When Ag5H4F (R-3m) is calculated with r²SCAN, the density is 8.368 g/cm³, the mean distance to the nearest neighbour is 2.113 Å, the lattice constant a is 3.162 Å, the lattice constant c is 38.67 Å and the mean distance from the Ag site to its 6 nearest neighbours is 2.255 Å. When MnPd2O6 (P-31m) is calculated with r2SCAN+rVV10, the volume is 11.0 Å³/atom. We ran B1WC on CaAl4O7 (C2/c) and found that its theoretical band gap is 5.60 eV. We ran MACE-MPA-0 (machine-learned potential) on V4InAlC2 (P-6m2) and found that its volume is 12.7 Å³/atom. When Ti2AgAl3 (R-3m) is calculated with GGA-PBEsol, the elastic constant C13 is 67.47 GPa, the elastic constant C33 is 258.0 GPa, the elastic constant C44 is 82.93 GPa, the largest spin moment on one atom is 0.254 μB, the Poisson's ratio (Hill average) is 0.218 and the longitudinal speed of sound in a polycrystal is 6.906 km/s. We ran GGA-PBEsol on SrAg2SnSi (I4mm) (on the lattice of SrMg2SnSi) and found that its mean distance to the nearest neighbour is 2.846 Å and its mean distance from the Ag site to its 8 nearest neighbours is 3.008 Å. When antifluorite Mg2C (+0.75% biaxial strain in the (110) plane) is calculated with LDA, the lowest optical phonon at the zone centre (negative if imaginary) is 372.2 cm⁻¹, the mean electronic relative permittivity is 8.507 and the long-wavelength refractive index (mean over directions) is 2.917. We ran r2SCAN+SOC on Ba2N2Br (C2/c) (remark: doubtful: it includes the strain energy of another functional's geometry) and found that its energy of formation is -1.37 eV/atom.